DFT results

trigonal WMoN<sub>2</sub> in P3m1, O<sub>N</sub> center (site 3 of 4), substitution level 1/16; r2SCAN+D3(BJ)-ATM; density of states within about 0.4 eV of the Fermi energy 0.339 states/eV per atom
InGa4YN6 in P3m1; GGA-PBE; calculated largest energy gap near the Fermi level 0.825 eV; calculated gap between the highest occupied and lowest unoccupied levels 0.825 eV
cubic Ta in Im-3m, (110) slab, film thickness 7.0 Å; r²SCAN; surface energy per unit area 2.54 J/m^2 [experiment: Ta (bcc, Im-3m): mean surface energy = 2.8 J/m²]
VNbC2 in P-6m2; r²SCAN; calculated bandgap energy 0.00 eV
hexagonal close-packed Pd, (10-10) slab, film thickness 18.8 Å; GGA-PBEsol; average nearest-neighbour interatomic distance 2.694 angstrom; extent of the slab's atomic coordinates along the surface normal 16.91 angstrom; min. internuclear distance 2.665 angstrom
cubic Na<sub>6</sub>AgAuO<sub>2</sub> in Fm-3m; BLYP+D3(BJ); incompressibility 40 GPa
Nb<sub>2</sub>AlC MAX phase, Cd<sub>Al</sub> center, (0001) biaxial strain ε<sub>∥</sub> = -0.75% (ordered-cell indexing), 1 of 8 sublattice sites; GGA-PBE; unit-cell edge length a 3.093 angstrom; unit-cell parameter c 14.13 angstrom; mean distance between the dopant and its 12 nearest neighbours 3.015 angstrom; relative change in volume per atom 0.848 %
zincblende ZnS, P<sub>S</sub> center, substitution level 1/16; GGA-PBEsol (remark: doubtful); substitution energy 2.41 eV
zincblende SiGe in F-43m; GFN1-xTB (tight binding); Debye temperature (elastic) 383.9 K
monoclinic SnGeSi<sub>2</sub>O<sub>8</sub> in C2; GGA-PBEsol; ρ 3.417 g cm⁻³; average nearest-neighbour interatomic distance 1.677 angstrom; unit-cell edge length a 7.105 angstrom; unit-cell parameter b 7.094 angstrom; unit-cell parameter c 7.241 angstrom; β angle of the conventional unit cell 90.09 °
trigonal WSeTe in P-3m1; LDA; volume per atom 21.6 Å3/atom
tetragonal HfTiN<sub>2</sub> in P4/mmm; GGA-PBE (remark: doubtful: it includes the strain energy of another functional's geometry); formation energy -1.84 eV/atom
rhombohedral Cd<sub>2</sub>PCl in R3m, V<sub>Cl</sub> (q = 0) center, 28-atom supercell, referenced to the pure elements; PBE+D3 (remark: doubtful: it includes the strain energy of another functional's geometry); formation energy 2.45 eV
Si<sub>4</sub>H, two-dimensional (2D) nanosheet; LDA (VWN); calculated minimum direct band gap 1.555 eV
BaSrF2Cl2 in Imma; SevenNet-l3i5+D3(BJ) (machine-learned potential); shear sound speed (polycrystalline) 2.131 km s⁻¹; Debye temperature (elastic) 254.4 K
monoclinic Hf<sub>3</sub>ZrSSe<sub>7</sub> in Cm; PET-MAD-S 1.6+D3(BJ) (machine-learned potential); modulus of rigidity (Hill average) 21.70 GPa; Hill-averaged Young's modulus 53.21 GPa